Simulation summary

| Formula | Space group | System | Functional | Result |
|---|---|---|---|---|
| BaCaV2O7 | Pnma | - | r2SCAN | static ε<sub>r</sub> 12.7 |
| BaSiTe<sub>3</sub> | P-1, No. 2 | electron transport | HSE06 + spin-orbit coupling | (S²σ/τ)_max at T = 300 K 14 ×10¹⁰ W/(m K² s); (S²σ/τ)_max at T = 600 K 29 ×10¹⁰ W/(m K² s); (S²σ/τ)_max at T = 900 K 40 ×10¹⁰ W/(m K² s) |